formula  symmetry  functional  result
GeLaPd  I4$_{1}$md, #109  anisotropic Eliashberg theory in PBEsol  anisotropic Eliashberg T$_{c}$ 3.2 K
AlTc$_{2}$  I4/mmm, #139  DFT-r2SCAN  TDDFT absorption depth at 30.4 nm 29.5 nm; TDDFT absorption depth at 58.4 nm 6.8 nm; reflectivity at 30.4 nm (TDDFT) 0.17 %; reflectivity at 58.4 nm (TDDFT) 23.3 %
AuCsTe  Pmma, #51  DFT-r2SCAN  dn_avg/dP 134.76 10⁻³ per GPa; maximum stress-optic coefficient 422.23 per TPa; largest longitudinal-mode acousto-optic figure of merit 1861.77 10⁻¹⁵ s³/kg; maximum Brillouin figure of merit n⁷p²/(ρv) 6026 10⁻⁹ m² s/kg
SSeSi  I4$_{1}$22, #98  DD-r2SCANH with spin-orbit coupling  theoretical bandgap energy 3.38 eV
Hg$_{2}$LaSi$_{2}$  I4/mmm, #139  DFT-r2SCAN  magnetic moment 0.00 μB per atom
Bi$_{6}$BrNi  Cm, #8  DFT-r2SCAN  minimum plasma energy ħω_p over all directions 0.73 eV; largest plasma energy ħω_p along any direction 3.53 eV; RMS Fermi velocity v$_{F}$,rms 4.62 10⁵ m/s; resistivity scaling figure of merit ρ$_{0}$ × λ 50.9 10⁻¹⁶ Ω m²; minimum ρλ over the transport axes 18.9 10⁻¹⁶ Ω m²; ρλ figure of merit along the least favorable axis 371.8 10⁻¹⁶ Ω m²
ordered Sn$_{0.5}$Ge$_{0.5}$Te  R3m, #160  r2SCAN+rVV10  density ρ 6.27 g/cc; energy relative to competing phases 28 meV per atom; cohesive energy E$_{c}$ 3.28 eV/atom
Sb(TeO3)F  P21  r2SCAN+D4  mean atomic volume 15.4 Å³/atom